Calculated properties

crystal; space group; functional; remark; Debye-averaged speed of sound [km s⁻¹]; maximum speed of sound in any direction [km s⁻¹]; min. single-crystal sound speed (all directions) [km s⁻¹]; longitudinal acoustic impedance of the polycrystalline aggregate [MRayl]; κ_min (Cahill, 300 K) [W/(m K)]
tetragonal BiVO4; I41/acd; DFT-r2SCAN; -; 2.34; 5.00; 1.31; 26.9; 0.76
triclinic Sr15LaAcHf15O48; P1; DFT-r2SCAN; -; 3.80; 6.18; 3.17; 46.3; 1.06
tetragonal AgCu2SbSe4; I-42m; r2SCAN+rVV10; -; 1.91; 4.03; 1.30; 22.4; 0.47
monoclinic MoIr2; P21/m; DFT-r2SCAN; -; 3.72; 6.16; 3.19; 107.5; 1.02
triclinic Ca23PbW7PoO48; P-1; DFT-r2SCAN; -; 3.90; 6.72; 3.19; 34.3; 1.13
Hf12Re5Os4Au5; Cmmm; DFT-r2SCAN; metallic, and in good metals electrons carry most of the heat; 2.62; 4.46; 2.30; 76.1; 0.69
monoclinic Rb2HgSe2; C2/m; r2SCAN+rVV10; -; 1.04; 2.75; 0.56; 8.8; 0.19
Cs2UO4; I4/mmm; r2SCAN+rVV10; -; 2.05; 4.74; 1.30; 24.5; 0.54
monoclinic KBi2; P21/m; r2SCAN+rVV10; metallic, and in good metals electrons carry most of the heat; 1.09; 2.34; 0.53; 14.1; 0.20
Sr12BiTa7O32; P1; DFT-r2SCAN; -; 2.75; 5.33; 1.85; 30.0; 0.80
Tl2HfO3; P21/m; DFT-r2SCAN; -; 1.37; 3.28; 0.90; 19.5; 0.35
monoclinic Zr6GeTa2O18; C2/c; DFT-r2SCAN; -; 3.86; 7.11; 2.97; 41.9; 1.18